Simulation summary

Within r²SCAN+rVV10, the etch step (*O)3SiF + HCl(g) → (*O)2SiClF + *OH (HCl breaking the Si-O back bond) on amorphous SiO2 with 4.1 OH per nm² (at a site where one Si atom starts bonded to F at 1.58, O at 1.60, O at 1.61, O at 1.63 Å, 1.45 nm² cell) (remark: this method missed its lab check on barriers; one patch of a glass that a learned potential made; one site of one small amorphous model; the reference surface relaxed to a lower form; the surface is metastable, as it has a lower form) is found to have an E$_a$ from the adsorbed state of 1.32 eV, a transition-state energy relative to the separated reactants of 0.98 eV and a transition-state energy relative to the final state, E$_{TS}$ − E$_{FS}$ of 1.68 eV.

Within r²SCAN+rVV10, the reaction Si-H* + B2H6 → Si-B2H5* + H2 on Si(110) slab with one H adsorbed on each Si atom of the top layer (1.25 nm² cell) (remark: this method missed its lab check on barriers; a lower path may exist) is found to have an activation barrier relative to the adsorbed state of 1.71 eV and a transition-state energy relative to the separated reactants of 1.53 eV.